crystal  symmetry  functional  remark  energy of mixing from PtNi6 and PtCu6 in the R-3 structure [meV/atom]
PtCu4Ni2  P-1, triclinic  DFT (LDA)  doubtful: it includes the strain energy of another functional's geometry  4.332
PtCu2Ni4  P-1, triclinic  DFT-HSE06  doubtful: it includes the strain energy of another functional's geometry  40.30